According to LAK, Pt substituting for Al (Pt_Al) in tetragonal magnesium aluminate (MgAl2O4) (I41/amd) (site fraction 1/8) has a total spin moment per cell of 1 μB and a maximum site-projected spin moment of 0.630 μB.